Calculated properties

| Compound | Symmetry | System | Method | Remark | Isotropic ¹¹⁵In hyperfine coupling a [MHz] | Axial ¹¹⁵In hyperfine coupling b (A∥ = a + 2b) [MHz] |
|---|---|---|---|---|---|---|
| bixbyite In2O3 | - | point defect Br_O, charge +2, spin 1/2, about C1 symmetry, nucleus: In with 5 O at 2.06 to 2.22 Å and 1 Br at 2.97 Å, 5.12 Å from the atom with the most spin | r²SCAN on HSE06 geometries | the isotropic part lacks core polarization | -52.2 | 2.17 |
| zinc-blende InP | F-43m | Si on In's site next to a vacancy of P, charge +1, spin 1/2, about Cs symmetry, nucleus: In with 4 P at 2.54 to 2.60 Å, 4.02 Å from the atom with the most spin | r²SCAN on HSE06 geometries | the isotropic part lacks core polarization; in a test radical the isotropic part was over 25% off the all-electron value | 160 | 13.9 |